Computed values

| compound | symmetry | case | measured | theory | remark | result |
|---|---|---|---|---|---|---|
| rocksalt HfC | - | Ni on the Hf site (NiHf), 1-in-16 replacement | - | GGA-PBEsol | - | average DOS within approximately ±0.4 eV of the Fermi level 0.203 states/eV per atom |
| triclinic Ag8Cu | P-1, no. 2 | - | - | r²SCAN | - | average DOS within approximately ±0.2 eV of the Fermi level 0.244 states/eV per atom |
| Mg2Zn6SeSTe6 | Cm | - | - | GGA-PBEsol | - | volume 27.1 Å³ per atom |
| tetragonal CaMgSb | I4/mmm, no. 139 | Sc on the Ca site (ScCa), 1-in-18 replacement | - | GGA-PBEsol | - | average DOS within approximately ±0.4 eV of the Fermi level 0.240 states/eV per atom |
| CoFe | Cmme | - | CoFe (wairauite, Pm-3m): density 8.2 g/cm³ | GGA-PBEsol | - | cell length a 2.775 Å; unit cell dimension b 3.971 Å; c-axis length 7.919 Å; crystal density 8.736 g/cm³; avg. NN distance rNN 2.409 Å; smallest interatomic separation 2.409 Å |
| trigonal Hf2NbSe2Te4 | P3m1, no. 156 | neutral Se vacancy (VSe) (site 1 of 2), supercell size: 36 atoms, reference: pure elements | - | HSE06+D3(BJ) | doubtful: it includes the strain energy of another functional's geometry | formation enthalpy 4.74 eV |
| orthorhombic Ba2Pt4Ga3Sb | C222, no. 21 | Ag on the Pt site (AgPt) (site 1 of 3), 1-in-12 replacement | - | GGA-PBEsol | - | average DOS within approximately ±0.4 eV of the Fermi level 0.415 states/eV per atom |
| monoclinic AlAsO4(1 0 0) surface | P21, no. 4 | 8.9-Å-thick slab | - | r²SCAN | doubtful: a missing or small moment may come from starting with too little spin, or none | γ_surf 2.11 J/m^2 |
| orthorhombic AgTaS3 | Cmcm, no. 63 | - | - | PET-OMAD-S (machine-learned potential) | - | formation energy from the elements -0.75 eV/atom |
| FrZnBi | - | (11-20) thin film, t ≈ 9 Å, outermost Bi atoms replaced with P | - | BEEF-vdW | - | ionization potential (IP) 3.39 eV |
| tetragonal ordered Sc0.625Al0.375N | P4mm, no. 99 | - | - | LDA | doubtful: it includes the strain energy of another functional's geometry | formation energy from the elements -2.19 eV/atom |
| trigonal Ta2NiS4 | P-3m1, no. 164 | free-standing 2D crystal, 1-layer | - | HSE06+D3(BJ) | - | average DOS within approximately ±0.2 eV of the Fermi level 0.186 states/eV per atom; spin polarization around the Fermi energy -27.83 %; maximum local spin moment 1.253 μ_B |
| tetragonal BaZnTiSe4(1 0 1) surface | P4/nbm, no. 125 | 9.6-Å-thick slab | - | GGA-PBEsol | - | ionization potential (IP) 5.18 eV |
| trigonal KBiS2(10-10) surface | P-3m1, no. 164 | 10.5-Å-thick slab | - | HLE17 | - | ionization potential (IP) 6.11 eV |
| trigonal Fe2Co(10-10) surface | P-3m1, no. 164 | 13.7-Å-thick slab | - | GGA-PBEsol | - | average DOS within approximately ±0.2 eV of the Fermi level 0.610 states/eV per atom; spin polarization around the Fermi energy -34.21 %; maximum local spin moment 2.869 μ_B |
| TiGaF5 | C2/c | Sc substituting for Ti, 1 in 4 | - | HLE17 | - | total spin magnetic moment of the cell 1 μ_B; maximum local spin moment 0.506 μ_B |
| Hf2Nb2CN3 | P2/m | (110) surface, 10.7 Å film | - | GGA-PBEsol | - | electron work function 3.65 eV |
| triclinic Sc3AuO6(1 0 0) surface | P-1, no. 2 | 6.4-Å-thick slab | - | HSE | - | γ_surf 1.32 J/m^2 |
| TaWSi | Ima2 | - | - | r²SCAN+rVV10 | - | average DOS within approximately ±0.2 eV of the Fermi level 0.648 states/eV per atom |
| rhombohedral AgAsO3(10-11) surface | R-3, no. 148 | 12.4-Å-thick slab | - | HISS | - | computed energy gap 3.39 eV |
| monoclinic LiTlZnSe2(1 1 0) surface | C2/m, no. 12 | 11.6-Å-thick slab | - | GGA-PBEsol | - | E_vac − E_CBM 3.75 eV |
| monoclinic Ge3Se2Te(0 1 0) surface | P21/m, no. 11 | 4.0-Å-thick slab | - | r²SCAN | - | computed energy gap 1.55 eV |
| trigonal VWAl(11-20) surface | P3m1, no. 156 | 6.5-Å-thick slab | - | MS0 | - | electron work function 4.64 eV |
| B2 PdCu | Pm-3m, no. 221 | - | a = 2.99 Å (CsCl type) | r²SCAN | - | cell length a 2.980 Å |
| tetragonal YZnRhGe2(1 0 0) surface | I-4m2, no. 119 | 6.0-Å-thick slab | - | r²SCAN | - | avg. NN distance rNN 2.565 Å; slab thickness between the outermost nuclei 4.913 Å; smallest interatomic separation 2.380 Å |
| HfGaAl | P4/nmm | - | - | MACE-MPA-0 (machine-learned potential) | - | formation energy from the elements -0.41 eV/atom |
| rhombohedral Ca2LaAg2Ge2(11-20) surface | R-3m, no. 166 | 4.6-Å-thick slab | - | HSE | - | computed energy gap 0.00 eV |
| hexagonal La5Sn3O | P63/mcm, no. 193 | P on the O site (PO), 1-in-4 replacement | - | TM | doubtful: it includes the strain energy of another functional's geometry | substitution energy 2.98 eV |
| Fe2Pt2Pd5 | C2/m | (010) surface, 3.8 Å film | - | HISS | doubtful: it includes the strain energy of another functional's geometry | γ_surf 1.58 J/m^2 |
| rhombohedral YSc2N | R-3m, no. 166 | neutral Y-on-Sc antisite (YSc), supercell size: 36 atoms, reference: pure elements | - | HSE | doubtful: it includes the strain energy of another functional's geometry | formation enthalpy 0.44 eV |
| rhombohedral MgSc2Se(11-20) surface | R-3m, no. 166 | 7.2-Å-thick slab | - | r²SCAN | - | avg. NN distance rNN 2.717 Å; slab thickness between the outermost nuclei 6.073 Å; smallest interatomic separation 2.623 Å |
| orthorhombic Ta2CoIrGe2 | Pmc21, no. 26 | - | - | OFR2 | doubtful: it includes the strain energy of another functional's geometry | formation energy from the elements -0.44 eV/atom |